LaMgPd4Sn2 (space group R-3m)
functional: r²SCAN
field gradient Vzz (La): -4.91 ×10²¹ V/m²
field gradient's asymmetry (La): 0.00
quadrupole coupling size (La): 24.5 MHz
highest NQR line (La): 5.24 MHz
field gradient Vzz (Mg): 0.23 ×10²¹ V/m²
field gradient's asymmetry (Mg): 0.00

Pd5AuIn2 (space group I4/mmm)
functional: r²SCAN
nearest neighbours (Pd–Au): 2.82 Å
nearest neighbours (Pd–In): 2.82 Å
nearest neighbours (Pd–Pd): 2.82 Å